crystal & space group & case & functional & remark & result \\
\hline
amorphous solid LuSi & - & melted and then quenched & PBEsol & a learned potential made the glass & N(EF) 0.54 states/(eV atom); energy above the Cmcm crystal 0.272 eV/atom \\
rhodium aluminide & Pm3̄m, no. 221 & free-standing 0.63 nm thick (110) film, 3 atomic layers thick, top surface covered by an ordered fluorine overlayer at 8 atoms nm⁻² & RPBE on rescaled r2SCAN geometries & - & density of states at the Fermi energy per conductor atom 0.357 states/(eV atom) \\
Ni2Al3 & P-3m1 & randomly placed Al atoms on Ni sites, 6.0 per 100 lattice sites, or 15% of the Ni sites & PBEsol & - & density of states at the Fermi level 0.23 states/(eV atom) \\
iridium & Fm3̄m, no. 225 & randomly placed interstitial H atoms, 2.9 defects per 100 lattice sites & LDA on PBEsol geometries & - & density of states at the Fermi level 0.85 states/(eV atom) \\
ruthenium metal & P6₃/mmc, no. 194 & free-standing 0.23 nm thick (10-10) film, 2-atomic-layer slab, Ru-terminated on both sides with an unrelaxed first interlayer spacing of 0.78 Å & RPBE on rescaled r2SCAN geometries & the relaxation wasn't fully converged & density of states at the Fermi level 1.42 states/(eV atom) \\
Al & Fm-3m & free-standing 0.92 nm thick (111) film, 4 atomic layers & RPBE on rescaled r2SCAN geometries & - & density of states at the Fermi level 0.506 states/(eV atom) \\
copper & Fm3̄m, no. 225 & free-standing 2.27 nm thick (111) film, 11 monolayers & RPBE on rescaled r2SCAN geometries & - & density of states at the Fermi level 0.321 states/(eV atom) \\
amorphous solid TaN & - & melted and then quenched & r2SCAN on PBEsol geometries & a learned potential made the glass & N(EF) 0.31 states/(eV atom); energy above the P-6m2 crystal 0.481 eV/atom \\
NbAs & I41md & free-standing 1.18 nm thick (001) film, 8 atomic layers, unlike faces with the top one Nb-terminated, with 8.3 H atoms/nm² adsorbed in an ordered layer on the top face & r2SCAN & magnetic here, unlike the bulk, perhaps spuriously; functionals differ widely on its moments & density of states at the Fermi energy per conductor atom 0.326 states/(eV atom) \\
RhSi & P213 & free-standing 0.45 nm diameter [111] nanowire, 10 atoms per repeat, as Rh5Si5 & r2SCAN & partly reconstructed from the ideal cut & density of states at the Fermi level 0.370 states/(eV atom) \\
MoSi2 & I4/mmm & randomly placed Ge atoms on Si sites, 12.2 per 100 lattice sites, or 18% of the Si sites & PBEsol & - & density of states at the Fermi level 0.089 states/(eV atom) \\
W & Im-3m & free-standing 0.9 nm thick (110) film, 4 atomic layers & RPBE on rescaled r2SCAN geometries & - & density of states at the Fermi level 0.695 states/(eV atom) \\
CuAl2 & I4/mcm & randomly placed interstitial O atoms, 11.9 per 100 lattice sites & LDA on PBEsol geometries & a cell changed shape, which a film might not allow & density of states at the Fermi level 0.29 states/(eV atom) \\
Mo2N & I41/amd & randomly placed Si atoms on Mo sites, 3.1 per 100 lattice sites, or 5% of the Mo sites & LDA on PBEsol geometries & the perfect host distorts too; even the perfect host changes shape in PBEsol, so it may not keep this structure & density of states at the Fermi level 0.57 states/(eV atom) \\
WSi2 & I4/mmm & randomly placed B atoms on Si sites, 5.8 per 100 lattice sites, or 9% of the Si sites & PBEsol & - & density of states at the Fermi level 0.27 states/(eV atom) \\
osmium & P6₃/mmc, no. 194 & free-standing 1.78 nm thick (11-20) film, 13 monolayers & PBEsol + non-self-consistent spin-orbit coupling on rescaled r2SCAN geometries & the relaxation wasn't fully converged; functionals differ widely on its moments & density of states at the Fermi level 0.959 states/(eV atom) \\
HfAl & Cmcm, no. 63 & randomly placed Hf atoms on Al sites, concentration 12% on the aluminum sublattice, 6.2 per 100 sites overall & r2SCAN on PBEsol geometries & - & density of states at the Fermi level 0.58 states/(eV atom) \\
titanium mononitride & Fm3̄m, no. 225 & free-standing 0.64 nm thick (100) film, 3 atomic layers thick, top surface covered by an ordered hydrogen overlayer at 5.6 atoms nm⁻² & r2SCAN & the adsorbed layer is unstable against desorbing as molecules & density of states at the Fermi energy per conductor atom 0.336 states/(eV atom) \\
niobium phosphide & I4₁md, no. 109 & free-standing 0.49 nm diameter [100] nanowire, wire stoichiometry Nb₂P₂, 4 atoms in the 1D unit cell & RPBE on rescaled r2SCAN geometries & - & smeared DOS at EF (Fermi level inside the gap) 0.0724 states/(eV atom) \\
titanium disilicide & Fddd, no. 70 & antisite disorder, S_LRO = 0.74, versus 1 for the ordered crystal and 0 for random site occupancy & LDA on PBEsol geometries & - & density of states at the Fermi level 0.47 states/(eV atom); energy per atom relative to the perfect crystal 0.208 eV/atom \\
titanium monosilicide & Pnma, no. 62 & randomly placed Si atoms on Ti sites, concentration 6% on the titanium sublattice, 3.1 per 100 sites overall & r2SCAN on PBEsol geometries & - & density of states at the Fermi level 0.37 states/(eV atom) \\
amorphous Ru20Al80 & - & melt-quenched & r2SCAN on PBEsol geometries & a learned potential made the glass & N(EF) 0.30 states/(eV atom) \\
amorphous solid Mo₃Si & - & melted and then quenched & r2SCAN on PBEsol geometries & not fully relaxed; a learned potential made the glass & N(EF) 0.66 states/(eV atom); energy above the Pm-3n crystal 0.355 eV/atom \\
scandium trialuminide & Pm3̄m, no. 221 & free-standing 1.89 nm thick (111) film, 8 atomic layers thick, top surface covered by an ordered oxygen overlayer at 3.5 atoms nm⁻² & RPBE on rescaled r2SCAN geometries & - & density of states at the Fermi energy per conductor atom 0.358 states/(eV atom) \\